DFT results

rev-vdW-DF2//r2SCAN+rVV10 predicts that the reaction F* + H* → HF(g) (recombinative desorption) at the two atoms of one dimer (Si-F and Ge-H) on (001)-oriented Si with an otherwise Cl-saturated 2×1 surface reconstruction (periodic cell with a 2.36 nm² cross section) (remark: r2SCAN+rVV10 missed its lab check on barriers) has an activation energy of 2.23 eV, a reverse barrier from the adsorbed products of 0.10 eV and an overall activation energy (maximum energy increase from any state to any later state, including desorption) of 2.46 eV.